Simulation summary

crystal, symmetry, theory, result
LaNiSb, F-43m, DFT-PBEsol, frequency of the lowest Γ-point optical mode (negative values denote imaginary frequencies) 123.3 cm⁻¹; Δn (ne − no) 0.000
NaK2Br3, I4/mmm, DFT-r2SCAN, frequency of the lowest Γ-point optical mode (negative values denote imaginary frequencies) 38.14 cm⁻¹; direction-averaged optical dielectric constant 2.522; orientationally averaged refractive index in the long-wavelength limit 1.588; Δn (ne − no) -0.002